compound & system & functional & remark & segregation energy relative to the most stable bulk Mo site (negative = bound) [eV] \\
\hline
bcc Mo asymmetric Σ75 (3 $\bar{4}$ 0)/(2 $\bar{1}$1 10) GB, 52.2° misorientation, with interstitial F & MLFF-screened site, rank 117 out of 129 counting from the most stable, areal solute concentration 0.67 atoms/nm² & RPBE & not checked against measurements & -0.08 \\